r2SCAN+U+rVV10 run on CsTiVBr₆ in C2 finished: hole mass (along a) = 28 m_e
r2SCAN run on CeZn₃As₃ in Ama2 finished: hole mass (along c) = 16 m_e
r2SCAN run on Cu₅(SeO₃)₄Cl₂ in P2₁/c finished: hole mass (along a) = 18 m_e, hole mass (along b) = 36 m_e
r2SCAN+U+rVV10 run on V(NH₃)₃F₃ in P2₁/c finished: hole mass (at 2° from a) = 4.2 m_e, hole mass (at 2° from the normal to the ab plane) = 13 m_e
r2SCAN+rVV10 run on Ba₄SiBr₄ in C2/m finished: hole mass (along b) = 0.67 m_e, hole mass (at 25° from [101]) = 6.1 m_e
r2SCAN+rVV10 run on NaHgAuSe₂ in Pccm finished: hole mass (along b) = 0.35 m_e, hole mass (along a) = 1.0 m_e, hole mass (along c) = 20 m_e
r2SCAN run on Na3Sc2SbS6 in C2/m finished: hole mass (at 2° from a) = 0.83 m_e, hole mass (along b) = 1.2 m_e, hole mass (at 2° from the normal to the ab plane) = 6.5 m_e
r2SCAN run on K3LiSiO4 in P21/c finished: hole mass (along b) = 5.8 m_e
r2SCAN run on LaGdZn₂As₂O₂ in P4mm finished: hole mass (in the ab plane) = 0.30 m_e, hole mass (along c) = 1.9 m_e
r2SCAN+rVV10 run on Mg3BiSb in P-1 finished: hole mass (along a) = 0.19 m_e, hole mass (at 16° from [01−1]) = 1.6 m_e, hole mass (at 15° from [011]) = 3.8 m_e
r2SCAN run on KTP-type silver titanyl phosphate finished: hole mass (along b) = 5.1 m_e, hole mass (along a) = 6.4 m_e
r2SCAN run on DyErCu2O2Se2 in P4mm finished: hole mass (in the ab plane) = 0.60 m_e, hole mass (along c) = 2.9 m_e
r2SCAN+rVV10 run on Ca₂EuBi₂ in P3̄m1 finished: hole mass (in the ab plane) = 11 m_e, hole mass (along c) = 29 m_e
r2SCAN+rVV10 run on Sb2TeBr in R-3m finished: hole mass (in the ab plane) = 0.60 m_e, hole mass (along c) = 0.47 m_e
r2SCAN+rVV10 run on copper tungsten selenide in P4̄2m finished: hole mass (in the ab plane) = 0.81 m_e, hole mass (along c) = 1.9 m_e
r2SCAN run on Ac(CN₂)I in P2₁/m finished: hole mass (along b) = 0.51 m_e, hole mass (along a) = 0.82 m_e
r2SCAN run on CdO in I4/m finished: hole mass (in the ab plane) = 2.1 m_e, hole mass (along c) = 1.3 m_e
r2SCAN+rVV10 run on Tl3La2NdSe6 in C2/m finished: hole mass (normal to the ab plane) = 0.23 m_e, hole mass (along a) = 0.45 m_e, hole mass (along b) = 0.45 m_e
r2SCAN run on LaSeF in P63/mmc finished: hole mass (in the ab plane) = 1.3 m_e, hole mass (along c) = 0.98 m_e
r2SCAN+rVV10 run on CsIBr4 in C2/c finished: hole mass (at 2° from the normal to the ab plane) = 1.5 m_e, hole mass (at 2° from a) = 7.2 m_e, hole mass (along b) = 14 m_e
r2SCAN+rVV10 run on YMgAlSe₄ in Imma finished: hole mass (along a) = 0.67 m_e, hole mass (along c) = 1.0 m_e, hole mass (along b) = 1.4 m_e
r2SCAN run on LiSrSbS3 in P21/c finished: hole mass (at 2° from c) = 1.1 m_e, hole mass (along b) = 1.1 m_e, hole mass (at 2° from the normal to the bc plane) = 2.5 m_e
r2SCAN+U+rVV10 run on VMoO5 in P4/n finished: hole mass (in the ab plane) = 11 m_e
r2SCAN run on K₂Cu₂NpS₄ in C2/m finished: hole mass (along b) = 0.44 m_e, hole mass (along a) = 2.5 m_e
r2SCAN+rVV10 run on CaSn2Se3 in Immm finished: hole mass (along b) = 0.079 m_e, hole mass (along a) = 0.29 m_e, hole mass (along c) = 0.33 m_e
r2SCAN run on La6FeGe2S14 in P3 finished: hole mass (along c) = 2.4 m_e
r2SCAN+rVV10 run on Rb₄KCuSb₂ in R3̄m finished: hole mass (in the ab plane) = 1.9 m_e, hole mass (along c) = 11 m_e
r2SCAN+rVV10 run on CsK₄AgP₂ in P6₃/mmc finished: hole mass (in the ab plane) = 6.0 m_e, hole mass (along c) = 9.7 m_e
r2SCAN+rVV10 run on CrV2S6 in P2/c finished: hole mass (at 22° from [101]) = 0.60 m_e, hole mass (along b) = 3.7 m_e, hole mass (at 19° from [10−1]) = 3.9 m_e
r2SCAN run on Na₅AuP₂ in P6₃/mmc finished: hole mass (in the ab plane) = 1.9 m_e, hole mass (along c) = 1.6 m_e
r2SCAN+rVV10 run on SrTbCuTe3 in Cmcm finished: hole mass (along c) = 0.44 m_e, hole mass (along a) = 0.46 m_e, hole mass (along b) = 1.1 m_e
r2SCAN+rVV10 run on C₁₂H₈Ag₂FeN₈ in C2/c finished: hole mass (at 9° from c) = 3.8 m_e, hole mass (at 9° from the normal to the bc plane) = 13 m_e